First-principles data

* ordered In1.25Ga0.25Al0.5O3 [#1]: TM calculated direct gap Eg,dir 2.084 eV
* BiSr2I [#166]: DFT-r2SCAN calculated direct gap Eg,dir 1.473 eV
* BTe [R-3m]: mTASK calculated direct gap Eg,dir 3.213 eV
* BeHg3Se2Te2 [#160]: HSE12 (remark: doubtful) calculated direct gap Eg,dir 0.312 eV
* Al3P2Sb [#44]: DFT-PBEsol calculated direct gap Eg,dir 0.617 eV
* CaNaAs [#216], same cell size and shape as NaCaP: MN15 calculated direct gap Eg,dir 3.652 eV
* ordered Rb0.5K0.5LiSe [#99]: DFT-HSE06 calculated direct gap Eg,dir 3.404 eV
* ordered In0.75Ga0.25Te0.5Se0.5 [#160], +1.5% shear deformation between [1-100] and [11-20]: HSE06+D3(BJ) calculated direct gap Eg,dir 0.522 eV, strain energy 0.514 meV/atom, σ_shear 0.370 GPa